At the PBEsol level, the band of the antisymmetric deformation of CH3 bonded to O (mixed with the antisymmetric deformation of CH3 bonded to C; 2 modes per cell) at the reacting site after the step O-H* + Hf(MeCp)2Me(OMe) → O-Hf(MeCp)2(OMe)* + CH4 on hydroxylated α-Al₂O₃(0001) surface with 15.3 bridging OH groups per nm² (slab model with a cell area of 1.4 nm²) (remark: not checked against measurements; the product may have lower forms; rough, from few k-points) shows an IR intensity per cell summed over both in-plane directions of 6.0 km/mol.
According to r²SCAN+rVV10, the band of the Ge-Si stretch of SiH2 bonded to C and Ge (one mode per cell) at the reacting site after the step SiH3CH3(g) → SiH2CH3* + H* (at neighbouring atoms of two dimers in one row (bare Ge and bare Ge)) on clean 2×1-reconstructed Si(001) surface (slab model with a cell area of 2.4 nm²) (remark: not checked against measurements; this method's intensities are noisy on Si and Ge, and weak ones by twofold or more; the product may have lower forms) has an integrated IR absorption intensity per cell, polarised along the surface normal of 0.4 km/mol.
According to r²SCAN+rVV10, the band of the bend of OH bonded to Si (mixed with the Si-O stretch of OH bonded to Si; motion of the slab's own bonds; one mode per cell) at the reacting site after the step O-H* + SiCl4 → O-SiCl3* + HCl on amorphous SiO2 with 4.1 OH per nm² (1.5 nm² cell) (remark: not checked against measurements; one small patch, and a learned potential made the glass; the product may have lower forms; less sure, as it couples to atoms that were held) has an integrated IR absorption intensity per cell, polarised along the surface normal of 0.0 km/mol.
According to PBEsol, the band of the Si-N stretch of NH2 bonded to Hf and Si (mixed with the motion of the slab's own bonds; one mode per cell) at the reacting site after the step N-H* + Hf(NMe2)4 → N-Hf(NMe2)3* + HNMe2 on β-Si₃N₄(0001) surface terminated with 6.0 NH₂ and 6.0 NH per nm² (slab model with a cell area of 1.5 nm²) (remark: not checked against measurements; the product may have lower forms; rough, from few k-points) has an IR intensity per cell summed over both in-plane directions of 22 km/mol.